Relaxed structures from a DFT study of the aqueous cleavage of the Si-H bond of Si(SiH3)3-H (a cluster model of silicon) by water; 1 further explicit water

They can include metastable forms and fragments. Learned potentials proposed many of the starting structures.

The reactants' complex (14 H, 2 O and 4 Si atoms, singlet), relaxed in B3LYP-D4 in a continuum of water:
20
pbc="F F F"
Si 1.049 1.273 -2.664
Si 0.231 0.488 -0.61
Si -0.284 -1.795 -0.79
Si -1.694 1.69 -0.016
H 1.275 0.685 0.436
O -0.474 -0.727 3.118
O 2.012 -1.708 2.291
H 1.395 2.717 -2.58
H 0.012 1.099 -3.716
H 2.265 0.522 -3.075
H -1.209 -1.997 -1.937
H -0.952 -2.292 0.442
H 0.941 -2.602 -1.027
H -1.409 3.147 0.059
H -2.755 1.47 -1.034
H -2.21 1.243 1.306
H -1.166 -1.057 2.523
H 1.142 -1.329 2.553
H 2.377 -1.064 1.667
H -0.546 0.238 3.054

The products' complex (14 H, 2 O and 4 Si atoms, singlet), relaxed in B3LYP-D4 in a continuum of water:
20
pbc="F F F"
Si 0.82 0.357 -1.71
Si -0.254 -0.764 0.063
Si -1.337 -2.675 -0.766
Si 1.398 -1.401 1.618
H -1.105 3.344 -1.211
O -1.415 0.192 0.787
O -0.383 2.539 1.667
H 1.782 -0.568 -2.369
H -0.158 0.823 -2.731
H 1.576 1.541 -1.218
H -0.327 -3.567 -1.398
H -2.012 -3.426 0.327
H -2.356 -2.315 -1.788
H 0.814 -2.194 2.735
H 2.441 -2.227 0.952
H 2.056 -0.199 2.202
H 0.522 2.386 1.983
H -1.087 1.06 1.14
H -0.276 3.107 0.887
H -0.699 3.988 -1.17
